r2SCAN+U predicts that MnGaF5 (C2/c) has an average on-site force constant of Mn of 149 N/m, an average on-site force constant of Ga of 379 N/m and an average on-site force constant of F of 130 N/m.

r2SCAN predicts that monoclinic silver tellurite (Ag₂TeO₃) (P2₁/c) has an average on-site force constant of Ag of 50 N/m, an average on-site force constant of Te of 458 N/m and an average on-site force constant of O of 165 N/m.

r2SCAN predicts that monoclinic barium calcium carbonate (BaCa(CO₃)₂) (P2₁/m) has an average on-site force constant of Ba of 92 N/m, an average on-site force constant of Ca of 139 N/m, an average on-site force constant of C of 892 N/m and an average on-site force constant of O of 381 N/m.

r2SCAN predicts that monoclinic TiZrCa₂O₆ (P2₁/c) has an average on-site force constant of Ca of 119 N/m, an average on-site force constant of Zr of 362 N/m, an average on-site force constant of Ti of 310 N/m and an average on-site force constant of O of 179 N/m.

r2SCAN gives monoclinic BaNa₂Si₂O₆ (P2₁) an average on-site force constant of Na of 57 N/m, an average on-site force constant of Ba of 96 N/m, an average on-site force constant of Si of 751 N/m and an average on-site force constant of O of 297 N/m.

r2SCAN predicts that trigonal InYTeO₆ (P3̄1c) has an average on-site force constant of Y of 181 N/m, an average on-site force constant of In of 298 N/m, an average on-site force constant of Te of 747 N/m and an average on-site force constant of O of 221 N/m.

r2SCAN+rVV10 gives monoclinic nickel phosphorus triselenide (NiPSe₃) (C2/m) an average on-site force constant of Ni of 88 N/m, an average on-site force constant of P of 292 N/m and an average on-site force constant of Se of 128 N/m.

r2SCAN predicts that monoclinic Al₂Sr₂GeO₇ (P2₁) has an average on-site force constant of Sr of 115 N/m, an average on-site force constant of Al of 457 N/m, an average on-site force constant of Ge of 613 N/m and an average on-site force constant of O of 259 N/m.

r2SCAN+rVV10 gives tetragonal AgDyTe₂ (P4̄2₁m) an average on-site force constant of Ag of 35 N/m, an average on-site force constant of Dy of 98 N/m and an average on-site force constant of Te of 95 N/m.

r2SCAN gives hexagonal DyK₃Si₂O₇ (P6₃/mcm) an average on-site force constant of K of 43 N/m, an average on-site force constant of Dy of 270 N/m, an average on-site force constant of Si of 744 N/m and an average on-site force constant of O of 281 N/m.

r2SCAN predicts that Heusler MnRu₂Si has an average on-site force constant of Ru of 220 N/m, an average on-site force constant of Mn of 228 N/m and an average on-site force constant of Si of 148 N/m.

r2SCAN+rVV10 predicts that CsMnP (P4/nmm) has an average on-site force constant of Cs of 41 N/m, an average on-site force constant of Mn of 107 N/m and an average on-site force constant of P of 110 N/m.

r2SCAN predicts that monoclinic ZnTeO₄ (P2/c) has an average on-site force constant of Zn of 134 N/m, an average on-site force constant of Te of 704 N/m and an average on-site force constant of O of 240 N/m.

r2SCAN predicts that triclinic Pr₂SiO₄CN₂ (P1̄) has an average on-site force constant of Pr of 199 N/m, an average on-site force constant of Si of 748 N/m, an average on-site force constant of C of 875 N/m, an average on-site force constant of O of 273 N/m and an average on-site force constant of N of 493 N/m.

r2SCAN+rVV10 predicts that C12H22N2O2S2 (P-1) has an average on-site force constant of C of 791 N/m, an average on-site force constant of H of 226 N/m, an average on-site force constant of O of 440 N/m, an average on-site force constant of N of 733 N/m and an average on-site force constant of S of 283 N/m.

r2SCAN+U gives kosmochlor (CrNaSi₂O₆) an average on-site force constant of Na of 64 N/m, an average on-site force constant of Cr of 375 N/m, an average on-site force constant of Si of 732 N/m and an average on-site force constant of O of 342 N/m.

r2SCAN gives monoclinic Ti₇Ga₂O₆ (C2/m) an average on-site force constant of Ga of 152 N/m, an average on-site force constant of Ti of 220 N/m and an average on-site force constant of O of 201 N/m.

r2SCAN+rVV10 gives monoclinic Sn₅CaTe₆ (C2/m) an average on-site force constant of Ca of 61 N/m, an average on-site force constant of Sn of 41 N/m and an average on-site force constant of Te of 58 N/m.

r2SCAN predicts that BaMg2O3 (Immm) has an average on-site force constant of Ba of 108 N/m, an average on-site force constant of Mg of 191 N/m and an average on-site force constant of O of 153 N/m.

r2SCAN+rVV10 predicts that orthorhombic SnCa₂S₄ (Cmmm) has an average on-site force constant of Ca of 96 N/m, an average on-site force constant of Sn of 159 N/m and an average on-site force constant of S of 109 N/m.

r2SCAN+U gives SrMgCoF6 (P-31c) an average on-site force constant of Sr of 125 N/m, an average on-site force constant of Mg of 203 N/m, an average on-site force constant of Co of 220 N/m and an average on-site force constant of F of 104 N/m.

r2SCAN predicts that Rb4K3Au3O2 (Immm) has an average on-site force constant of Rb of 29 N/m, an average on-site force constant of K of 30 N/m, an average on-site force constant of Au of 15 N/m and an average on-site force constant of O of 60 N/m.

r2SCAN gives cubic Cr₂Hf (Fd3̄m) an average on-site force constant of Hf of 150 N/m and an average on-site force constant of Cr of 147 N/m.

r2SCAN gives β-Mg₂₄Y₅ an average on-site force constant of Y of 69 N/m and an average on-site force constant of Mg of 52 N/m.

r2SCAN predicts that Zr3Ni20B6 (Fm-3m) has an average on-site force constant of Zr of 194 N/m, an average on-site force constant of Ni of 172 N/m and an average on-site force constant of B of 150 N/m.

r2SCAN+rVV10 gives orthorhombic Ca₃GeSe₄ (Pmm2) an average on-site force constant of Ca of 83 N/m, an average on-site force constant of Ge of 55 N/m and an average on-site force constant of Se of 82 N/m.

r2SCAN predicts that monoclinic PtMg₂Ag₃O₆ (C2/m) has an average on-site force constant of Ag of 159 N/m, an average on-site force constant of Mg of 171 N/m, an average on-site force constant of Pt of 692 N/m and an average on-site force constant of O of 226 N/m.

r2SCAN predicts that monoclinic TlHP₂O₇ (P2₁/c) has an average on-site force constant of Tl of 228 N/m, an average on-site force constant of H of 247 N/m, an average on-site force constant of P of 998 N/m and an average on-site force constant of O of 376 N/m.

r2SCAN predicts that orthorhombic AgYSeS (Cmm2) has an average on-site force constant of Ag of 42 N/m, an average on-site force constant of Y of 107 N/m, an average on-site force constant of Se of 102 N/m and an average on-site force constant of S of 97 N/m.

r2SCAN predicts that Sr2MnZrS5 (Cmc21) has an average on-site force constant of Sr of 73 N/m, an average on-site force constant of Mn of 120 N/m, an average on-site force constant of Zr of 146 N/m and an average on-site force constant of S of 107 N/m.

r2SCAN predicts that B6P (R-3m) has an average on-site force constant of B of 372 N/m and an average on-site force constant of P of 400 N/m.

r2SCAN+rVV10 predicts that CaYAgTe3 (Pnma) has an average on-site force constant of Ag of 54 N/m, an average on-site force constant of Ca of 47 N/m, an average on-site force constant of Y of 102 N/m and an average on-site force constant of Te of 85 N/m.